Calculated properties

pristine GaN(10-10), surface Ga atom (bonded to 3 N, and to C of the adsorbate; 0.2 Å above the adsorbate-free surface's top heavy atom) beside reacted AlMe2Cl (split into CH3AlCl (on Ga and N) and CH3 (on Ga)), coverage 1.01 per nm²
functional: r2SCAN+rVV10
remark: other products may be lower
shortest bond length Ga-N: 1.99 Å
longest bond length Ga-N: 2.02 Å
bond length Ga-C (to the adsorbate): 1.97 Å